Computed values

Q: What does r2SCAN give for hexagonal In₃Ag (P6̄m2)?
A: The formation enthalpy is 0.05 eV atom⁻¹.